Simulation summary

monoclinic SnLi2Te3 (space group Cm, #8), Cm site ordering
functional: PBEsol
volume: 30.7 Å³ per atom